Computed values

1. Ca3 O6 W1 (space group R-3), element: Ca: r2SCAN+U mean binding energy of calcium atoms occupying interstitial voids 1.18 eV atom⁻¹, average Ca intercalation voltage 0.59 V, ΔV/V$_{0}$ on Ca insertion 10.9 %, energy above competing phases after full Ca insertion 162 meV per atom